gallium tantalate (GaTaO<sub>4</sub>) (space group Imm2) was studied in SevenNet-0 (machine-learned potential), where its E − E(Cmmm ordering) equals 27.56 meV per atom.

CrO<sub>3</sub>Si (space group Pmma) (ferromagnetic alignment) was studied in r2SCAN+rVV10, where its V/N equals 11.9 Å³ per atom.

Within SCAN+rVV10, Al<sub>3</sub>As<sub>3</sub>Ga<sub>4</sub>Sb<sub>4</sub> (space group R3m) (remark: doubtful: it includes the strain energy of another functional's geometry) is found to have a formation enthalpy of -0.23 eV per atom.

ordered Hg<sub>0.375</sub>Zn<sub>0.625</sub>S<sub>0.75</sub>Te<sub>0.25</sub> (space group P3m1) (under uniaxial strain of -0.5% in the [0001] direction) was studied in Stillinger-Weber (force field), where its E(ε) − E(0) equals 0.167 meV per atom and its longitudinal stress in uniaxial tension (+) or compression (−) equals -0.448 GPa.